First-principles data

According to rVV10, Hf3S3Se2Te (P3m1, No. 156) ((0001)-plane biaxial strain: +0.75%) (remark: without LO-TO splitting) has an ω_max(Γ) of 299 cm⁻¹.
At the SevenNet-0 (machine-learned potential) level, Ti4NiAg (Cmmm) (on the lattice of Ti4PdAg) (remark: without LO-TO splitting) shows an ω_max(Γ) of 236 cm⁻¹.
At the HSE06 level, AuCd2AlSe4 (I-42m, No. 121) (remark: without LO-TO splitting) shows an ω_max(Γ) of 344 cm⁻¹.
At the PBEsol level, Ba2Bi3 (Immm, No. 71) (remark: without LO-TO splitting) shows an ω_max(Γ) of 109 cm⁻¹.
At the PBEsol level, K2AlH5 (P4/mmm, No. 123) (remark: without LO-TO splitting) shows an ω_max(Γ) of 1494 cm⁻¹.
According to HISS, BeSiP2 (Pna21, No. 33) (remark: without LO-TO splitting) has an ω_max(Γ) of 613 cm⁻¹.
At the PBEsol level, Ag2HgSiSe4 (I-42m, No. 121) (shear strain of +6.75% between the [110] and [001] directions) (remark: without LO-TO splitting) shows an ω_max(Γ) of 397 cm⁻¹.
According to HSE06, HgZnSeS (Cc) (remark: without LO-TO splitting) has an ω_max(Γ) of 298 cm⁻¹.
At the PBEsol level, Hf3RuCd2 (P4/mmm) (remark: without LO-TO splitting) shows an ω_max(Γ) of 167 cm⁻¹.
At the PET-MAD-S 1.6 (machine-learned potential) level, Hf2AgCu (P4mm, No. 99) (remark: without LO-TO splitting) shows an ω_max(Γ) of 165 cm⁻¹.
According to PBEsol, LiIr2Ge2 (I4/mmm, No. 139) (remark: without LO-TO splitting) has an ω_max(Γ) of 307 cm⁻¹.
According to PBEsol, TaNbMo2C3 (R3m, No. 160) (remark: without LO-TO splitting) has an ω_max(Γ) of 686 cm⁻¹.
According to HSEsol, Ta4InC2P (P-6m2, No. 187) (remark: without LO-TO splitting) has an ω_max(Γ) of 684 cm⁻¹.
At the HSE06 level, Ca2YS3 (P-3m1) (-1.5% uniaxial strain along [0001]) (remark: without LO-TO splitting) shows an ω_max(Γ) of 312 cm⁻¹.
According to LDA, MgAu2SnTe4 (I-4, No. 82) (remark: without LO-TO splitting) has an ω_max(Γ) of 254 cm⁻¹.
At the HSE06 level, ZnMnP (P4/nmm, No. 129) (remark: doubtful: it relaxed to a cell whose proportions differ from the given one's by over 8%; without LO-TO splitting) shows an ω_max(Γ) of 364 cm⁻¹.